First-principles data

Task: estimate the LAK on r2SCAN geometries result for an H atom (neighbours Ga at 1.59 Å (which has 3 O), Zn at 1.88 Å (4 O); nearest O at 2.59 and 2.79 Å) at an O vacancy holding one H (charge -1; as H on metal; the missing O was bonded to 1 In, 1 Ga and 1 Zn; nearest metals Ga at 1.8 Å, Zn at 2.1 Å, In at 2.6 Å, Zn at 2.7 Å and Zn at 3.3 Å) in amorphous InGaZnO₄ (a-InGaZnO₄) (remark: such values missed their lab check, which had only other elements; a learned potential made the glass; it may ionize in a larger cell; metals trap two of the electrons, and in HSE06 such forms are almost never as stable as charge +1; includes a lasting rearrangement of the glass).
Answer: C_Q(²H) 0.078 MHz and asymmetry ηQ of the quadrupole coupling tensor 0.25